compound & space group & system & theory & remark & result \\
\hline
Ca₃Ag₈ & No. 229 & substitutional Pd impurity at the Ag site (Pd_Ag) (6-fold site), substitution level 1/32 & PET-MAD-S 1.6 (machine-learned potential) & - & ΔE_sub -0.53 eV \\
Cu₂Al₃ & No. 164 & - & BEEF-vdW & - & DOS near EF (about ±0.4 eV) 0.285 states/eV per atom \\
BaAs₃ & No. 12 & - & PBEsol & - & volume per atom 26.6 Å^3/atom \\
LiVOsPb & No. 216 & - & HSE06 & - & theoretical bandgap energy 0.73 eV \\
Sr₂ScRuO₆ & No. 12 & neutral Sr monovacancy (V_Sr), 30 atoms per supercell, pure elements as reference & MACE-MPA-0+D3(BJ) (machine-learned potential) & not the ground state & energy of formation 7.22 eV \\
MgPd₅Al₄(101) surface & No. 123 & 8.9 Å thick & MS-PBEl & - & DOS near EF (about ±0.2 eV) 0.388 states/eV per atom \\
BaCaMg2Bi4 & Imma & - & r²SCAN & - & formation energy referenced to the P4/nmm phases of BaMgBi₂ and CaMgBi₂ 14.12 meV per atom \\
ordered In₀.₆Ga₀.₄As₀.₈Sb₀.₂(11-20) surface & No. 160 & 6.4 Å thick & r²SCAN & - & ⟨dNN⟩ 2.543 Å; film thickness (nucleus to nucleus) 5.297 Å; minimum interatomic distance 2.418 Å \\
Mo₂CSi & No. 187 & neutral Si monovacancy (V_Si), 36-atom host supercell & TASK & - & DOS near EF (about ±0.4 eV) 0.503 states/eV per atom \\
V2W & Fd-3m & - & PBEsol & - & DOS near EF (about ±0.4 eV) 0.672 states/eV per atom \\
Ta3B4 & Immm & In substituting for Ta (7-fold site), 1 in 15 & r²SCAN & - & ΔE_sub 4.51 eV \\
In₂MnHf₂S₆ & No. 12 & - & r²SCAN & - & a-axis lattice constant 6.362 Å; b lattice parameter 11.05 Å; cell length c 7.775 Å; volumetric mass density 5.255 g/cm³; ⟨dNN⟩ 2.650 Å; conventional unit-cell parameter β 105.3 deg \\
iron & - & film, in (0001) orientation,, thickness ≈ 8 Å & HSE06 & - & net spin moment 2.86 μ_B/atom \\
MnCo₂Ga₈(110) surface & No. 65 & 19.2 Å thick & PBEsol & - & vacuum work function 4.49 eV \\
Ba2PtSi & Amm2 & Rb substituting for Ba (next to 6 Ba, 3 Pt and 4 Si), 1 in 16 & LDA & doubtful: it includes the strain energy of another functional's geometry & ΔE_sub 1.06 eV \\
ordered Zn₀.₅Cd₀.₅SnSCl₂ & No. 12 & - & rev-vdW-DF2 & - & conduction-band effective mass 0.98 m0 \\